Simulation summary

Zr₅BSn₃ in P6₃/mcm by DFT-PBEsol -> density of states within about 0.4 eV of the Fermi energy 0.587 states/eV per atom
Sc₃Ti₃FeBiSb in P6̄2c by DFT-PBEsol -> density of states within about 0.4 eV of the Fermi energy 1.098 states/eV per atom, spin polarization near the Fermi level 4.65 %, maximum local spin moment 0.911 μ_B, total energy with respect to the P6̄-ordered phase 1.703 meV per atom
Pd₇GeSi₆ in P4/mmm, on the lattice of Co7GeSi6 by DFT-PBEsol -> density of states within about 0.4 eV of the Fermi energy 0.233 states/eV per atom
Mg2GdPd in I4/mmm by DFT-r2SCAN -> density of states within about 0.4 eV of the Fermi energy 0.476 states/eV per atom, isotropic shear modulus μ (Hill approximation) 10.98 GPa, Young's modulus (Voigt–Reuss–Hill average) 31.10 GPa, highest zone-center phonon frequency of the computed cell 261.2 cm⁻¹, maximum local spin moment 7.450 μ_B, ν (Hill average) 0.416
Ta₂Au₉Ni in P4/mmm by DFT-r2SCAN -> density of states within about 0.4 eV of the Fermi energy 1.058 states/eV per atom, C11 162.9 GPa, C12 183.5 GPa, C13 172.8 GPa, C33 173.0 GPa, C44 10.35 GPa
Cu₃AsS₃Se in Cm by vdW-DF2 -> density of states within about 0.4 eV of the Fermi energy 0.264 states/eV per atom
AuAlF₅ in P4/n by HSE06+D3(BJ) (remark: doubtful: differences from other cells or methods may come from unequal k-meshes, smearings or other settings) -> density of states within about 0.4 eV of the Fermi energy 0.087 states/eV per atom
L12 CrPd₃, +1.6% biaxial strain in the (001) plane by DFT-PBEsol -> density of states within about 0.4 eV of the Fermi energy 1.163 states/eV per atom, maximum local spin moment 3.052 μ_B, strain energy per atom 4.156 meV per atom, mean in-plane normal stress in the tension-positive convention 2.884 GPa
TiHf₂VO₈ in C222 by OFR2 (remark: doubtful: the run may have ended in a false, metastable or unconverged electronic or spin state) -> density of states within about 0.4 eV of the Fermi energy 0.272 states/eV per atom, spin polarization near the Fermi level 97.81 %, maximum local spin moment 0.973 μ_B
V₃Mn₅Co₃Zn in P3m1 by DFT-r2SCAN (remark: doubtful) -> density of states within about 0.4 eV of the Fermi energy 0.940 states/eV per atom, maximum local spin moment 2.305 μ_B
Ni₃PdPt₄Ga₄ in Cm, on the lattice of Ni3PdPt4Sn4 by DFT-r2SCAN -> density of states within about 0.4 eV of the Fermi energy 0.694 states/eV per atom
SrLaCu2Ga12 in I4/mmm by AM05 -> density of states within about 0.4 eV of the Fermi energy 0.248 states/eV per atom